Computed values

We ran DFT-r2SCAN on tetragonal NiPd2Au [P4/mmm] and found that its nearest neighbours (Ni–Au) is 2.74 Å and its nearest neighbours (Pd–Pd) is 2.74 Å. We ran DFT-r2SCAN on TiPt6Cu5 [Cmmm] and found that its states at the Fermi level per eV per atom of its element (Ti 3d) is 0.43, its states at the Fermi level per eV per atom of its element (Pt 5d) is 0.32 and its states at the Fermi level per eV per atom of its element (Cu 3d) is 0.17. We ran r²SCAN+rVV10 shifted to the HSE06 gap on triclinic C16H13CuIN2P [P-1] and found that its onset of direct absorption at 1 per μm is 3.11 eV, its theoretical onset above band gap is 0.02 eV, its onset of direct absorption at 10 per μm is 3.36 eV, its direct absorption at 589 nm is 0.00 per μm and its efficiency of an ideal solar cell 0.5 μm thick by direct absorption is 3.3 %. We ran r²SCAN+rVV10 on monoclinic Ni2IrTe6 [C2/m] and found that its electrons per atom (filled shells, Ni 3d) is 8.8, its band centre from the Fermi level (filled shells, Ni 3d) is -2.56 eV, its electrons per atom (filled shells, Ir 5d) is 8.1, its band centre from the Fermi level (filled shells, Ir 5d) is -3.00 eV, its electrons per atom (filled shells, Te 5s) is 1.9 and its band centre from the Fermi level (filled shells, Te 5s) is -11.79 eV.